The (010) surface of Zr4CN3 [C2/m] (4.9 Å film) was studied in DFT (PBEsol), where its average distance from each atom to its closest neighbor equals 2.214 Å, its slab thickness d between the centres of the outermost atoms equals 3.314 Å and its shortest interatomic contact equals 2.184 Å.

Fe2NNiO [I4mm] was studied in DFT-LDA, where its density of states within about 0.2 eV of the Fermi energy equals 0.890 states/eV per atom, its spin polarisation in the vicinity of the Fermi level equals -54.16 % and its largest on-site spin moment equals 3.412 Bohr magnetons.

Na2In3Sn2Pb [Pmmm] was studied in PBE+D3(BJ), where its calculated band gap equals 0.00 eV.

A 2D form of Hf2S8SnTi [Pm] (2 ML) was studied in PBE+D3(BJ) (remark: doubtful), where its CBM depth below vacuum equals 5.83 eV.

Within DFT (PBE), the CN2NbW2(11-20) surface [P-6m2] (4.3 Å thick film) is found to have an E_vac − E_F of 4.21 eV.

Within r2SCAN meta-GGA, the Mg2S3Sn(010) surface [Immm] (13.7 Å thick film) is found to have an ionization potential of 4.40 eV.

the CNTaTi(11-20) surface [R3m] (4.6 Å thick film) was studied in r2SCAN meta-GGA, where its surface energy σ equals 3.33 J/m^2.

A 2D form of monoclinic gallium monotelluride [C2/m] (2 ML) was studied in HSE06@PBE (remark: doubtful: the k-mesh, or the interpolation on it, may be too coarse), where its CBM depth below vacuum equals 3.67 eV.